| formula | symmetry | system | theory | remark | result |
|---|---|---|---|---|---|
| clean Si(100)-p(2×2) surface with asymmetric dimers | - | Cl atom (bonded to Hf; one of 2 alike) of intact adsorbed HfCl4, surface coverage 0.85 nm⁻² | PBEsol ΔSCF on r2SCAN+rVV10 geometries | not checked against measurements; at best metastable, as a reacted form is lower; less sure, as electrons probably drifted into a level that the hole pulls down | ΔBE(Cl 2p3/2) vs. Cl bonded to Hf in HfCl4(g) -2.35 eV |
| H_i defect in amorphous In-Ga-Zn oxide, cation ratio In:Ga:Zn = 1:3:6 | - | site-averaged | HSE06 hybrid DFT | a learned potential made the glass; not checked against measurements; only 16 of 32 sites gave a value; a larger cell would probably lower r2SCAN's barrier at some sites | easiest single-hop barrier for conversion of metal-bound hydrogen to hydroxyl, charge state -1 1.25 eV |
| polar Pca2₁ phase of ZrO2 with 6.25 cat.% La and H on 3.12% of anion sites | - | relaxed lattice parameters and positions (zero stress), one Zr30La2O62H2 SQS, no configurational averaging | r2SCAN+rVV10 | - | Z*(La), mean 4.19 e; Z*(Zr), mean 5.35 e; Z*(O), mean -2.69 e; Z*(H), mean -0.96 e |
| LiIrIn2 | No. 225 | at the r2SCAN equilibrium geometry | r2SCAN + SOC + Boltzmann transport with a constant relaxation time | the same calculation in r2SCAN missed its lab check on Hall coefficients for a constant mean free path | low-field Hall coefficient R0 at T = 295 K 1.41 ×10⁻¹⁰ m³/C |
| hcp Ru(10-10) with an O coverage of 4.3 atoms/nm², randomly deposited and annealed | - | mean of 2 samples, cut with its top layer 0.78 Å above the next, 92 Å² surface cell | LAK + Boltzmann transport | the same calculation in r2SCAN missed its lab check | degree of diffuse electron scattering, 1 - p (0 when purely specular) 0.833; ⟨Δρ·d⟩ per surface, average over current directions, thick film 5.63 μΩ cm nm; thickness-normalized surface resistivity contribution, Δρ·t per surface, thick film, [1-210] current direction 7.42 μΩ cm nm; thickness-normalized surface resistivity contribution, Δρ·t per surface, thick film, [0001] current direction 3.85 μΩ cm nm |
| P42/mnm phase of SnO2 containing 1.1×10²¹ phosphorus atoms per cm³ in place of 4.17% of its tin atoms | - | periodic charge-neutral doping, pristine r2SCAN lattice constants | r2SCAN meta-GGA | the same calculation in HSE06 missed its lab check | SOC-induced change in the optical effective mass (undoped host, rigid-band approximation, same electron concentration) 0.0 % |
| densified amorphous SiO2 network | - | one CH4 molecule, guest in the most stable position of one cell, its centre 2.84 Å from the nearest atom of the empty glass, nearest guest–host pair H–O at 2.25 Å | PBE0-D3(BJ) on r2SCAN+rVV10 geometries | not checked against measurements; the glass is a bond-switching model | E_sol (vs. free gas, < 0 if bound) 0.15 eV |
| clean (10-10) surface of AlN | - | surface Al atom (bonded to H and 3 N; 0.1 Å above the adsorbate-free surface's top heavy atom) beside reacted SiH4 (split into SiH3 (on N) and H (on Al)), surface coverage 1.08 nm⁻² | PBEsol ΔSCF on r2SCAN+rVV10 geometries | its lab check passed, but had no case like this; other products may be lower | Al 2p3/2 chemical shift referenced to the substrate's own Al 2p3/2 line 0.47 eV |
| an isolated pair of neutral Si and V atoms | - | lowest electronic state found | scalar-relativistic r2SCAN | - | ΔE from the lowest to the next-lowest electronic configuration found at R = 0.7 Å 0.57 eV; ΔE from the lowest to the next-lowest electronic configuration found at R = 0.8 Å 0.05 eV; ΔE from the lowest to the next-lowest electronic configuration found at R = 0.9 Å 0.09 eV; ΔE from the lowest to the next-lowest electronic configuration found at R = 1 Å 0.80 eV; ΔE from the lowest to the next-lowest electronic configuration found at R = 1.2 Å 0.80 eV; ΔE from the lowest to the next-lowest electronic configuration found at R = 1.3 Å 0.13 eV |
| Ni(tmeda)Cl2 adsorbed on Ni/Si-terminated NiSi(111) | - | tmeda: tetramethylethylenediamine | optB88-vdW//rev-vdW-DF2 | the same calculation in rev-vdW-DF2 missed its lab check | energy of adsorption (negative = exothermic) -2.35 eV; formation energy referenced to solid Ni and gas-phase CH4, NH3, HCl and H2 2.52 eV |
| polar orthorhombic (Pca21) ZrO2 with Sr on 3.12% of the cation sites and compensating vacancies on 1.56% of the O sites | - | stress-free boundary conditions, one quasirandom Zr31SrO63 simulation cell, whole-cell polarization switching that swaps polar and spacer layers | r2SCAN+rVV10 | - | V‡ per cation site 34.26 Å3; theoretical band-gap energy (at the transition state) 4.16 eV |
| metal-insulator-metal stack (amorphous SiO2, Ru(0001) electrodes, O excess of 1.1 atoms/nm²) | - | Si atom (bonded to 4 O at 1.60 to 1.63 Å; 5.5 Å into the amorphous SiO2 from the electrode's outer plane) in a stack | r2SCAN ΔSCF | atoms' shifts narrowly missed their lab check; one small model of the interface; the oxide's binding energies are probably too high | silicon 2p photoelectron binding energy Eb below the Fermi level, calibrated to one experimental reference line 103.47 eV |
| alpha-Ti | P63/mmc | (0001) top surface, current in that plane and perpendicular to [11-20], single crystal with fully diffuse surfaces | PBEsol + a Boltzmann size-effect model | the lattice has imaginary phonons at 295 K in one or more functionals | ρ_film (5 nm, 295 K) 61.8 μΩ·cm; ρ_film (10 nm, 295 K) 55.0 μΩ·cm; ρ_film (20 nm, 295 K) 51.8 μΩ·cm |
| electron-induced dipolar dissociation of gaseous AlHBr into Br⁻ and AlH⁺ | - | - | r2SCAN-D4//ωB97X-D3(BJ) | not checked against measurements | thermodynamic energy threshold E_thr at 0 K 8.03 eV |
| CCC* → C2* + C* reaction on aluminum-terminated θ-CuAl2(001) | - | - | harmonic transition-state theory on r2SCAN+rVV10//rev-vdW-DF2 | the same calculation in rev-vdW-DF2 missed its lab check on barriers; the surface itself rearranges; a much lower path may exist | log10 k_fwd (s⁻¹) at 200 °C -1.4; log10 k_fwd (s⁻¹) at 300 °C 1.2; log10 k_fwd (s⁻¹) at 400 °C 3.0; log10 of the reverse rate constant in s⁻¹ at 300 °C, per site at unit coverages 2.4 |
| amorphous Al2O3 film surface with an areal OH density of 7.2/nm² | - | reaction O-H* + MoO2Cl2 → O-MoO2Cl* + HCl at a full inhibitor layer of acetylacetone (enol) (bound by Hacac + OH* → C5H7O2* + H2O; 3.6 per nm²), surface cell area 1.11 nm², p = 10 Pa | transition-state theory on rev-vdW-DF2//r2SCAN+rVV10 | not checked against measurements; one patch of a glass that a learned potential made; the slab has a lower form; with estimated vibrations | log10 of net reaction events per site per second at 250 °C, disregarding competing reactions -9.2; log10 of net reaction events per site per second at 400 °C, disregarding competing reactions -7.3; log10 of net reaction events per site per second at 550 °C, disregarding competing reactions -6.0 |